r²SCAN gives SrGe2 (space group P6/mmm, No. 191) a density of 5.026 g/cm³, an average nearest-neighbor distance of 2.847 angstrom, a unit-cell edge length a of 4.440 angstrom, a c lattice constant of 4.507 angstrom and a Ge-site bond length averaged over the 3 nearest neighbours of 2.563 angstrom.